r²SCAN gives HfRh5 intermetallic [No. 65] (+1.5% biaxial strain in the (100) plane) a longest Hf–X distance (X = first-shell neighbor) of 2.839 Å and a perpendicular strain ε⊥ along the (100) normal of -1.538 %.